Crystal  Symmetry  System  Method  Remark  Substitution energy [eV]
MgAu<sub>2</sub>PbSn<sub>2</sub>  R3m  Cd on the Pb site (Cd<sub>Pb</sub>), 1 in 4  LDA  doubtful: it includes the strain energy of another functional's geometry  -0.27
BiInS<sub>3</sub>  -  Ge on the In site (Ge<sub>In</sub>) in a sheet, 1 in 7  r2SCAN+rVV10  doubtful: it includes the strain energy of another functional's geometry  1.65
SnSi<sub>3</sub>  P-4m2  Ga on the Sn site (Ga<sub>Sn</sub>), 1 in 8  PBEsol  -  0.02
In4AlSb5  Cm  Ge substituting for In (site 1 of 4), 1 in 12  PBEsol  doubtful  0.69
Ca<sub>2</sub>Ge  I4/mmm  Na on the Ca site (Na<sub>Ca</sub>), under +1.5% of biaxial strain in the (001) plane, 1 in 16  PBE  -  1.32
TaRe  Cmmm  Hf on the Ta site (Hf<sub>Ta</sub>), 1 in 16  LDA  -  0.04
zinc blende GaN  -  Si on the Ga site (Si<sub>Ga</sub>), 1 in 16  PET-OMAD-S (machine-learned potential)  -  -1.47
RuB<sub>2</sub>  Pmmn  Au on the Ru site (Au<sub>Ru</sub>), 1 in 8  r2SCAN  -  4.58
GeC  Cm  In on the Ge site (In<sub>Ge</sub>) (site 5 of 5), 1 in 15  LDA  doubtful: it includes the strain energy of another functional's geometry  2.67
Al3As2Sb  P3m1  Si substituting for Sb, 1 in 4  PBE  doubtful: it includes the strain energy of another functional's geometry  0.79
Cs2PdC2  P-3m1  B substituting for C, 1 in 12  r2SCAN+D3(BJ)  doubtful: it includes the strain energy of another functional's geometry  1.62
ZnCdO<sub>2</sub>  P-4m2  Mg on the Cd site (Mg<sub>Cd</sub>), 1 in 8  PET-OMat-S (machine-learned potential)  -  -3.23
In<sub>2</sub>GaSb<sub>3</sub>  Pm  Sn on the Sb site (Sn<sub>Sb</sub>) (site 2 of 6), 1 in 12  r2SCAN  doubtful  0.81
CdO  Fm-3m  P on the O site (P<sub>O</sub>), 1 in 16  vdW-DF-C09  doubtful: it includes the strain energy of another functional's geometry  4.56
Ge11Si  P1  As substituting for Ge (site 7 of 11), 1 in 22  PBE  doubtful  0.15
ZrTi<sub>2</sub>N<sub>3</sub>  I4/mmm  Hf on the Ti site (Hf<sub>Ti</sub>), 1 in 10  PBE  doubtful  0.00
ScAlSe3  P3m1  Pb substituting for Al, 1 in 7  rev-vdW-DF2  -  2.05
CaCl<sub>2</sub>  R-3m  Se on the Cl site (Se<sub>Cl</sub>), 1 in 32  PBE+D3(BJ)  -  3.61
Cs1 O6 Rb1 Sb2  Fm-3m  barium substitutional on rubidium (Ba_Rb), 1 in 4  r2SCAN  -  -5.06
Ru<sub>4</sub>GeSi<sub>3</sub>  R3  Ga on the Ge site (Ga<sub>Ge</sub>), 1 in 4  PBEsol  -  -0.01
ScAlN<sub>2</sub>  R-3m  Si on the Al site (Si<sub>Al</sub>), 1 in 8  LDA  doubtful: it includes the strain energy of another functional's geometry  1.21
InGaAlAs<sub>3</sub>  Cm  Mg on the Ga site (Mg<sub>Ga</sub>) (site 2 of 2), 1 in 6  PBE  doubtful: it includes the strain energy of another functional's geometry  0.24
alpha-SnO  P4/nmm  Bi substituting for Sn, 1 in 16  PET-OMat-S (machine-learned potential)  doubtful: it includes the strain energy of another functional's geometry  1.31
Al2PAs  R3m  Ge substituting for As, under +1.2% of biaxial strain in the (0001) plane ({111} on the underlying cubic axes), 1 in 7  PBEsol  -  2.01
HfTaN2  P-6m2  P substituting for N, 1 in 18  PBEsol  -  3.92
PtCoO<sub>2</sub> delafossite  -  Bi on the Co site (Bi<sub>Co</sub>), 1 in 7  r2SCAN  doubtful: it includes the strain energy of another functional's geometry  4.41
Pb<sub>2</sub>ZrTiO<sub>6</sub>  P4mm  F on the O site (F<sub>O</sub>) (next to 1 Zr), 1 in 24  PBE  -  -0.30
GaAs  P3m1  Si on the Ga site (Si<sub>Ga</sub>), 1 in 18  SevenNet-0 (machine-learned potential)  -  0.60
IrAl  P3m1  Cd on the Al site (Cd<sub>Al</sub>) (site 2 of 4), under -3% of biaxial strain in the (0001) plane, 1 in 16  TPSS  doubtful: it includes the strain energy of another functional's geometry  2.14
rock salt CaSe  -  Bi on the Ca site (Bi<sub>Ca</sub>), 1 in 16  vdW-DF-cx  doubtful: it includes the strain energy of another functional's geometry  5.13
ScInN<sub>2</sub>  P4/mmm  C on the N site (C<sub>N</sub>) (next to 2 In and 4 Sc), 1 in 16  MACE-MPA-0 (machine-learned potential)  -  2.55
Ni<sub>2</sub>In<sub>3</sub>  P-3m1  Cd on the In site (Cd<sub>In</sub>) (6-fold site), 1 in 18  r2SCAN  doubtful: it includes the strain energy of another functional's geometry  0.38